DFT results

r²SCAN predicts that Ca2Cu3Al2 in C2/m, no. 12 has a real part ε1 of the complex permittivity for 633 nm light of -7.1 and a dielectric loss factor ε″ at 633 nm wavelength of 11.